Computed values

crystal & symmetry & case & method & remark & net magnetic moment [μB/atom] \\
\hline
Au2Fe3Ho & P6/mmm, No. 191 & at the lattice parameters of HoFe3Cu2 & PBEsol & - & 1.6 \\
Ga2Mn2Sm & I4/mmm, No. 139 & - & PBEsol & not the ground state & 2.1 \\
Cr5Si & Cmmm, No. 65 & P = 5 GPa & r2SCAN & doubtful & 0.3 \\
NiO3Sb & Pnma, No. 62 & - & HSE06 & not the ground state & 0.3 \\
Ni5Pd & P-62m, No. 189 & at the lattice parameters of MnNi5 & PBEsol+SOC & - & 0.6 \\
Cl4FIn2Ti & P4/mmm, No. 123 & - & LDA & - & 0.1 \\
Co5Fe & Cmmm, No. 65 & at the lattice parameters of Cu5Fe & r2SCAN+rVV10 & - & 2.0 \\
Cd4Co & Ibam, No. 72 & - & PBEsol & doubtful & 0.2 \\
CrRaS2 & P4/nmm, No. 129 & (001) biaxial strain, ε = +4.5% & HISS & - & 1.0 \\
C3Fe6N2 & R-3m, No. 166 & at the lattice parameters of Al6C3N2 & HSE06 & - & 1.8 \\
Al3Cu6NbTi2 & P4/mmm, No. 123 & (001) biaxial strain, ε = -1% & PBEsol & doubtful & 0.1 \\
MnO3Zr & R3c, No. 161 & +1.5% biaxial (0001) strain at constant perpendicular cell length & PBEsol & - & 0.0 \\
C6H23N3NiO7Te & P-1, No. 2 & - & rVV10 & - & 0.0 \\
Sc3CoPt2 & P4/mmm & - & PBEsol & - & 0.1 \\
Fe4Si4U & I4/m, No. 87 & (001) biaxial strain, ε = +3.6% & PBEsol+SOC & not the ground state & 0.2 \\
CoCuIrW & F-43m, No. 216 & P = 2 GPa & PBEsol & - & 0.3 \\